Q: What does HSE06 ΔSCF on r2SCAN+rVV10 geometries give for a surface Zr atom (bonded to 6 O, and to F of the adsorbate; 1.2 Å below the adsorbate-free surface's top heavy atom) beside intact adsorbed SF6 on pristine (-111) facet of m-ZrO2 (surface concentration Γ = 0.75 nm⁻²) (remark: its lab check passed, but had no case like this; its calibration, in a metal, may not carry over; less sure for a transition metal in a compound)?
A: The BE(Zr 3d5/2) relative to E_vac of the surface prior to adsorption (single-line experimental calibration) is 186.97 eV.